First-principles data

crystal; space group; case; functional; remark; ionization potential from the HSE06 hybrid functional [eV]; electron affinity χ of the lowest-energy surface calculated with HSE06 [eV]
Cd2SCl2; P-3m1; (0001) surface; HSE06, as a correction to r²SCAN+rVV10; -; 7.47; 4.43
rhombohedral Ti3B4O12(0001) surface; R-3; -; HSE06, as a correction to r²SCAN+rVV10; -; 9.08; 5.32
orthorhombic InAsSe3(010) surface; Cmc21; -; HSE06, as a correction to r²SCAN+rVV10; -; 5.64; 4.50
rhombohedral Zn2GeO4(21-31) surface; R-3; -; HSE06, as a correction to r²SCAN+rVV10; about 0.3 eV more on a face of like energy; 8.29; 4.19